Ni8Cu3 in C2/m by EAM (force field) → bulk modulus 176 GPa
AuAg2In in I4/mmm by DFT (PBEsol) → bulk modulus 115 GPa
Sr3Au6Zn3Al2Ga in F222 by PET-OMat-S (machine-learned potential) → bulk modulus 63 GPa
GaS in Cm by r2SCAN+D3(BJ) → bulk modulus 36 GPa; vs experiment: GaS (P63/mmc): bulk modulus = 37 GPa
PdPtGe in I-4m2 by PET-MAD-S 1.6 (machine-learned potential) → bulk modulus 165 GPa
Hf3ZrC2Sn2 in P3m1 by PET-MAD-S 1.6 (machine-learned potential) → bulk modulus 117 GPa
Y6ScInN8 in P2/m by PET-OMat-S+D3(BJ) (machine-learned potential) → bulk modulus 167 GPa
CaAu2AgZn2 in P-3m1 by PET-OMAD-S (machine-learned potential) → bulk modulus 72 GPa
MgZnSn2P4O16 in C2/m by MACE-MPA-0 (machine-learned potential) → bulk modulus 68 GPa
ZrIr5 in P2/m by DFT (PBEsol) → bulk modulus 318 GPa
MgYbGa4 in P-6m2 by SevenNet-0 (machine-learned potential) → bulk modulus 49 GPa
Ag2TlInS4 in I-4 by PET-MAD-S 1.6 (machine-learned potential) → bulk modulus 53 GPa
Pd2Ni in Immm by DFT (PBEsol) → bulk modulus 206 GPa
TiNb2Ni3Cu3Al3 in Imm2 by DFT (r2SCAN) → bulk modulus 177 GPa
Au2CuGa2 in Fmm2 by DFT (PBEsol) (remark: doubtful: it relaxed to a cell whose proportions differ from the given one's by over 8%) → bulk modulus 123 GPa
TlCl3 in C2/m by HSE06+D3 → bulk modulus 12 GPa
Cr3Si4 in I4/mmm by DFT (PBEsol) → bulk modulus 218 GPa
HfZrAg in P4/mmm by PET-MAD-S 1.6 (machine-learned potential) → bulk modulus 100 GPa
Mo3PtSeS3Te4 in R3m by PET-MAD-S 1.6 (machine-learned potential) → bulk modulus 64 GPa
Ti6AlSnC2 in Fm-3m by hybrid DFT (HSE06) → bulk modulus 170 GPa
Sc3Ru2Ni in P4/mmm by DFT (PBEsol) → bulk modulus 142 GPa
Ba2Au in I4/mcm by PET-MAD-S 1.6 (machine-learned potential) → bulk modulus 24 GPa
Hf3N4 in Pnma by DFT (PBEsol) → bulk modulus 221 GPa; vs experiment: Hf3N4 (phase not stated): bulk modulus = 227 GPa
ZnCd4S2Te3 in Cm by PET-OMat-S (machine-learned potential) → bulk modulus 41 GPa
Co5Pd2Ni in R3m by PET-OMat-S (machine-learned potential) → bulk modulus 185 GPa
GaPTe2Se2 in P1 by DFT (PBEsol) → bulk modulus 21 GPa
CuGe2As3 in Imm2 by PET-OMAD-S (machine-learned potential) → bulk modulus 68 GPa
AlGa4P2As3 in Cm by PET-OMAD-S+D3(BJ) (machine-learned potential) → bulk modulus 76 GPa
Ba2TiRuO6 in Fm-3m by DFT (PBEsol) → bulk modulus 185 GPa
Zn2WMoN4 in P-6m2 by PET-OMat-S (machine-learned potential) → bulk modulus 268 GPa
Zr4SnC2Sb in P-6m2 by DFT (PBEsol) → bulk modulus 141 GPa
body-centered cubic Na by AM05 → bulk modulus 8 GPa; vs experiment: bulk modulus = 6.3 GPa (bcc)